Crystal & Symmetry & System & Functional & Remark & Result \\
\hline
rhombohedral BiInF6 & No. 148 & - & HSE06 & - & ΔEf -2.56 eV per atom \\
tetragonal Zr3Sc3Ru2Pd4 & No. 139 & (110)-plane biaxial strain: +1.6% & SevenNet-l3i5 (machine-learned potential) & without LO-TO splitting & highest-frequency Γ mode without LO–TO splitting 230 1/cm \\
monoclinic scandium vanadate & No. 13 & - & r2SCAN+D3(BJ)-ATM & - & lowest zone-centre optic mode frequency (negative when imaginary) 81.80 1/cm; average electronic part of the relative permittivity 6.044; zero-frequency electronic refractive index (directional average) 2.458 \\
tetragonal YTiSb & No. 129 & - & r2SCAN & - & electron-phonon resistivity at 300 K 44.8 μΩ cm \\